## PuPtHg (Cmcm)
r2SCAN results
plasma frequency: 3.02 eV
r.m.s. Fermi speed: 3.55 ×10⁵ m/s
figure of merit ρ_0λ: 21.6 ×10⁻¹⁶ Ω m²
plasma frequency along the direction where it is lowest: 2.65 eV
max. plasma freq.: 3.31 eV
product of resistivity and electron mean free path along the most favourable axis: 19.0 ×10⁻¹⁶ Ω m²